compound, space group, system, functional, result, measured
Ca4S3Se, P4/mmm, -, DFT-r2SCAN, lattice constant a 4.073 angstrom; lattice parameter c 11.51 angstrom; mass per unit volume 2.917 g cm⁻³; mean NN distance 2.845 angstrom; shortest Se–neighbor distance in the first coordination shell 2.880 angstrom; longest Se–X distance (X = first-shell neighbor) 2.938 angstrom, -
Fe2Pd3Au, "P4/mmm, #123", -, DFT-r2SCAN, lattice constant a 2.768 angstrom; lattice parameter c 11.40 angstrom; mass per unit volume 11.93 g cm⁻³; mean NN distance 2.659 angstrom, -
AlIn3P4, P-43m, -3% uniaxial strain along [111], DFT-r2SCAN, lattice constant a 5.764 angstrom; mass per unit volume 4.299 g cm⁻³; mean NN distance 2.430 angstrom; shortest In–neighbor distance in the first coordination shell 2.519 angstrom; longest In–X distance (X = first-shell neighbor) 2.544 angstrom; mean ε_trans 0.706 %, -
BiSb3SeTe5, "R3m, #160", -, r2SCAN+D3(BJ), lattice constant a 4.266 angstrom; lattice parameter c 61.52 angstrom; mass per unit volume 6.635 g cm⁻³; mean NN distance 3.021 angstrom, -
Al4NP3, "Amm2, #38", -, DFT-r2SCAN, lattice constant a 3.669 angstrom; cell parameter along the b axis 7.378 angstrom; lattice parameter c 10.37 angstrom; mass per unit volume 2.543 g cm⁻³; mean NN distance 2.143 angstrom; shortest Al–neighbor distance in the first coordination shell 1.971 angstrom, -
Li2BaTe2, I4/mmm, -, DFT-HSE06, lattice constant a 4.403 angstrom; lattice parameter c 14.61 angstrom; mass per unit volume 4.766 g cm⁻³; mean NN distance 2.956 angstrom, -
2H-SiC, P63mc, -, DFT-r2SCAN, lattice constant a 3.074 angstrom; lattice parameter c 5.047 angstrom; mass per unit volume 3.223 g cm⁻³; mean NN distance 1.882 angstrom; shortest Si–neighbor distance in the first coordination shell 1.882 angstrom; longest Si–X distance (X = first-shell neighbor) 1.897 angstrom, "a = 3.08, c = 5.05 Å (2H (wurtzite)), density 3.2 g/cm³ (2H wurtzite, single crystal, X-ray density, X-ray diffraction)"
quartz (SiO2), "P3221, #154", pressure: 1.5 GPa, DFT-r2SCAN, lattice constant a 4.860 angstrom; lattice parameter c 5.372 angstrom; mass per unit volume 2.724 g cm⁻³; mean NN distance 1.611 angstrom; shortest O–neighbor distance in the first coordination shell 1.611 angstrom; longest O–X distance (X = first-shell neighbor) 1.616 angstrom, "SiO2 (quartz, P3121) at ambient pressure: a = 4.9, c = 5.39 Å; SiO2 (β-quartz (low-temperature, trigonal), P3121) at ambient pressure: density 2.65 g/cm³ (298 K)"
TiAu2Sn, P4/mmm, -, DFT-r2SCAN, lattice constant a 4.149 angstrom; lattice parameter c 4.240 angstrom; mass per unit volume 12.76 g cm⁻³; mean NN distance 2.933 angstrom, -
TaPd2Zn, "P4/mmm, #123", -, DFT-r2SCAN, lattice constant a 2.838 angstrom; lattice parameter c 7.439 angstrom; mass per unit volume 12.72 g cm⁻³; mean NN distance 2.694 angstrom, -
GaAl3As3Sb, "P3m1, #156", "(0001) biaxial strain, ε = +1.2%", DFT-HSE06, lattice constant a 4.142 angstrom; lattice parameter c 13.43 angstrom; mass per unit volume 4.138 g cm⁻³; mean NN distance 2.495 angstrom; shortest Sb–neighbor distance in the first coordination shell 2.599 angstrom; longest Sb–X distance (X = first-shell neighbor) 2.666 angstrom, -
LiAgGa2S4, "I-42m, #121", -, DFT-r2SCAN, lattice constant a 5.269 angstrom; lattice parameter c 11.86 angstrom; mass per unit volume 3.857 g cm⁻³; mean NN distance 2.341 angstrom, -
In4GaPAs4, "R3m, #160", -, DFT-r2SCAN, lattice constant a 4.229 angstrom; lattice parameter c 51.87 angstrom; mass per unit volume 5.330 g cm⁻³; mean NN distance 2.555 angstrom; shortest Ga–neighbor distance in the first coordination shell 2.365 angstrom; longest Ga–X distance (X = first-shell neighbor) 2.553 angstrom, -
RbTcF6, "Fm-3m, #225", -, DFT-r2SCAN, lattice constant a 9.354 angstrom; mass per unit volume 2.413 g cm⁻³; mean NN distance 1.991 angstrom, -
SnTe, "Pnma, #62", -, r2SCAN+rVV10, lattice constant a 12.24 angstrom; cell parameter along the b axis 4.420 angstrom; lattice parameter c 4.768 angstrom; mass per unit volume 6.344 g cm⁻³; mean NN distance 2.947 angstrom; shortest Te–neighbor distance in the first coordination shell 2.947 angstrom, SnTe (Fm-3m): density 6.45 g/cm³ (298 K)
NaRhSe2, R3m, -, DFT-r2SCAN, lattice constant a 3.769 angstrom; lattice parameter c 20.13 angstrom; mass per unit volume 5.710 g cm⁻³; mean NN distance 2.642 angstrom, -